We ran AM05 on Mn2AsCl (space group P3m1, No. 156) (remark: not the ground state) and found that its calculated band gap is 0.00 eV. We ran PBE+D3 on Cu2La2SrO6 (space group I4/mmm, No. 139) and found that its mean atomic volume is 13.4 A^3/atom. We ran GGA-PBEsol on AgWK2Br6 (space group Fm-3m, No. 225) (1 GPa) and found that its mean atomic volume is 28.7 A^3/atom. When SbNbTe4 (space group P-6m2, No. 187) (2 GPa) is calculated with PBE+D3(BJ), the mean density of states in a window of roughly ±0.2 eV centred on EF is 0.845 states/eV per atom. When SnMgO2 (space group Cm, No. 8) is calculated with SevenNet-l3i5 (machine-learned potential), the mean atomic volume is 16.1 A^3/atom. When zinc indium selenide (space group Fd-3m, No. 227) is calculated with GGA-PBE, the formation enthalpy is -0.54 eV per atom. We ran r²SCAN on Au3PtTh2 (space group P-6m2, No. 187) and found that its mean density of states in a window of roughly ±0.2 eV centred on EF is 0.694 states/eV per atom. When ZrHfPb2O6 (space group R3m, No. 160) ([11-20] axis strained uniaxially by -0.5%) is calculated with GGA-PBEsol, the E_strained − E_unstrained is 0.241 meV/atom and the uniaxial normal stress (compression negative) is -0.920 GPa. We ran rVV10 on rock-salt indium monotelluride and found that its formation enthalpy is -0.30 eV per atom. When InTe (I4/mcm) is measured, the formation enthalpy is -17.2 kcal/mol (298 K). When zirconium germanate (space group P21, No. 4) is calculated with rigid-ion Morse (force field) (remark: doubtful: it relaxed to a cell whose proportions differ from the given one's by over 8%), the minimum optical phonon frequency ω_min at the Γ point (imaginary modes negative) is 96.75 cm-1. We ran GGA-PBE on HfAl2CaO6 (space group R32, No. 155) and found that its conduction-band effective mass is 0.70 mₑ. We ran HSE06@PBE on Sn3S5Se (space group Cm, No. 8) (shear strain of +2.25% between the [100] and [010] directions) (remark: doubtful: the k-points may have missed a band edge, or a crossing of bands) and found that its calculated band gap is 1.72 eV.